DFT results

Q: What does HISS give for O interstitial defect in amorphous InGaZnO4 (at a site where it rests at charge 0 as a peroxide ion, with O bonded to Zn at 2.05 Å, Ga at 2.07 Å, and O bonded to Ga at 1.95 Å, Zn at 2.10 Å, In at 2.28 Å) (remark: a learned potential made the glass; not checked against measurements, and a related check on crystals missed; one site in one model)?
A: The trap depth Ec − Et (0/2-) is 1.57 eV and the trap level Et − Ev (0/2-) is 1.69 eV.

Task: estimate the RPBE//rev-vdW-DF2 result for the reaction Ru(acac)2(CO)2(g) → Ru(s) + 11/2 C(s) + 3 CO2(g) + 7/2 CH4(g) (acac: acetylacetonate) (remark: this method missed its lab check, putting depositions too far uphill).
Answer: electronic energy of reaction -3.36 eV, Gibbs free energy change at 200 °C for gaseous reactants and products each at 1 bar -6.99 eV, Gibbs free energy change at 300 °C for gaseous reactants and products each at 1 bar -7.67 eV and Gibbs free energy change at 400 °C for gaseous reactants and products each at 1 bar -8.34 eV